Simulation summary

With HISS, we obtain for a slab model of the (010) surface of BaMgF4 (barium magnesium tetrafluoride) (~7 Å thick) a computed minimum direct energy gap of 9.752 eV.

Calculations on a neutral Ni-on-Ag antisite in Ni2AgAl3 in P4/mmm (24-atom cell) with DFT (PBEsol) yield a density of electronic states g(E) within roughly 0.4 eV on either side of the Fermi level of 0.373 states/eV per atom.